Computed values

When MnP-type NiSi with Zn substituted on Ni sites at the (011) twin boundary (substituting on the most open Ni site, one solute atom per 0.66 nm²) is calculated with DFT-r2SCAN (remark: not checked against measurements), the bulk-to-segregation-site energy difference for the solute, substitutional in bulk NiSi as reference (negative = exothermic segregation) is -0.59 eV.

When an Si-site C substitution at the coincidence interface joining Pnma NiSi(010) to Ta-terminated WC-type TaN(0001) (one solute atom per 1.42 nm², matched at 5:19 surface cells, rotated by 7.4°, TaN strained by 3.5% and -3%) is calculated with RPBE (remark: not checked against measurements; an idealized interface, with no sites tried inside the TaN; the solute relaxes over 1 Å off that site), the energy of the solute at its most stable segregation site minus that on a substitutional site in bulk NiSi is -2.43 eV.